Computed values

Crystal & Case & Theory & Remark & Result \\
\hline
Al substituting for Se in free-standing monolayer 1T-PtSe$_{2}$ & - & dielectric-dependent range-separated hybrid r2SCAN & such values missed their lab check & (0/+1) level relative to the valence band maximum 0.62 eV; (0/+1) level's depth below the conduction band minimum 1.85 eV; ε(+1/0) − E$_{vac}$ -5.82 eV; (-1/0) level relative to the valence band maximum 1.29 eV; (-1/0) level's depth below the conduction band minimum 1.18 eV; ε(0/-1) − E$_{vac}$ -5.15 eV \\
Ga_As near the Al$_{2}$O$_{3}$/In$_{0.5}$Ga$_{0.5}$As(110) interface & 9.1 Å into the In0.5Ga0.5As from interface 2, the lower (110) face of In0.5Ga0.5As against Al2O3, at a site bonded to 2 Ga + 2 In & hybrid DFT (HSE06) & one site in one model & total spin magnetisation in charge state +2 0.00 Bohr magnetons; d(Ga–Ga), shortest bond of the Ga atom, q = +2 2.452 Å; intrinsic atomic orbital charge, Ga atom, q = +2 0.10 e \\
Co 5-mer on Si(111) with a complete CH$_{3}$ termination of one CH$_{3}$ on every top Si atom & lowest form found, unreacted with the surface & rev-vdW-DF2 & the same calculation in r2SCAN+rVV10 missed its lab check; may include a change of the surface itself; an atom lies within the surface; the lowest form lies wholly beneath the top layer; a cluster changed between flat and heaped in this method; the flat form isn't level & E$_{b}$ = [n E$_{adatom}$/slab − E$_{cluster}$/slab − (n − 1) E$_{slab}$]/n 0.86 eV; E_(N−1) + E$_{1}$ − E$_{N}$ (adsorbed clusters and isolated adatom) 1.46 eV; formation energy per metal atom (reference: bulk metal) 0.70 eV; E$_{b}$/n relative to isolated gas-phase atoms (positive = bound) 4.47 eV; E$_{frag}$ (3 + 2 atoms, fragments adsorbed) 2.17 eV \\
polar orthorhombic (Pca21) Hf0.5Zr0.5O2 with La on 9.38% of the cation sites and V on 9.38% of the cation sites & stress-free, one quasi-random Hf13Zr13La3V3O64 cell & r2SCAN+rVV10 & the polar phase is strongly distorted & crystallographic density 7.581 g cm⁻³; effective phonon frequency of the polar modes 255 cm⁻¹ \\